Rb2P3N3 (Fmmm)
functional: PET-OMAD-S (machine-learned potential)
largest normal-mode wavenumber at the simulation cell's Brillouin-zone center: 1373 cm-1

monoclinic ZnAlBiTe (Cm)
functional: PET-MAD-S 1.6+D3(BJ) (machine-learned potential)
largest normal-mode wavenumber at the simulation cell's Brillouin-zone center: 304.7 cm-1

Ni5Si (Cmmm)
functional: PET-OMat-S (machine-learned potential)
largest normal-mode wavenumber at the simulation cell's Brillouin-zone center: 327.0 cm-1

tetragonal strontium oxide (P4/nmm)
functional: rVV10
largest normal-mode wavenumber at the simulation cell's Brillouin-zone center: 419.9 cm-1

Cs3Ga3SbAs2H3 (R3)
functional: r²SCAN
largest normal-mode wavenumber at the simulation cell's Brillouin-zone center: 1651 cm-1
mixing energy relative to CsGaSbH and CsGaAsH in the P3m1 structure: 1.743 meV/atom

Zn2Sn2Se3Te (Cm)
functional: GGA-PBEsol
largest normal-mode wavenumber at the simulation cell's Brillouin-zone center: 209.2 cm-1

monoclinic ordered KCuSe0.5S0.5 (C2/m)
functional: HSE
largest normal-mode wavenumber at the simulation cell's Brillouin-zone center: 283.9 cm-1
mixing energy relative to KCuSe and KCuS in the P63/mmc structure: 2.428 meV/atom

rhombohedral La3RuBi (R3m)
functional: PET-OMat-S (machine-learned potential)
largest normal-mode wavenumber at the simulation cell's Brillouin-zone center: 200.0 cm-1

pyrite-type SiO2 (Pa-3)
functional: r²SCAN
largest normal-mode wavenumber at the simulation cell's Brillouin-zone center: 832.4 cm-1

Cs4Sn4Br5Cl7 (Pm)
functional: r²SCAN
largest normal-mode wavenumber at the simulation cell's Brillouin-zone center: 268.8 cm-1

In2GaAlAs4 (Pm)
functional: r²SCAN
largest normal-mode wavenumber at the simulation cell's Brillouin-zone center: 350.3 cm-1
mixing energy relative to In3AlAs4 and Ga3AlAs4 in the Amm2 structure: 19.54 meV/atom

tetragonal ordered Mo0.75W0.25S3 (P4)
functional: HSE06+D3
largest normal-mode wavenumber at the simulation cell's Brillouin-zone center: 591.8 cm-1